{"formula": "hydroxylated α-Al2O3(0001) (15.3 bridging OH/nm²)", "case": "surface O atom (bonded to 2 Al, and to Si of the adsorbate; 0.1 Å above the adsorbate-free surface's top heavy atom; one of 2 alike) beside the adsorbed product of the step O-H* + O-Si(SiCl3)Cl2* → (O)2Si(SiCl3)Cl* + HCl (earlier: Si2Cl6 binds at O-H and loses Cl as HCl; SiCl3 = trichlorosilyl), coverage 0.73 per nm²", "xc": "r2SCAN+rVV10", "remark": "the product may have lower forms", "minimum bond distance r_min(O–Al) [angstrom]": 1.82, "longest O-Al bond distance [angstrom]": 2.06, "O–Si bond length to the adsorbate [angstrom]": 1.61}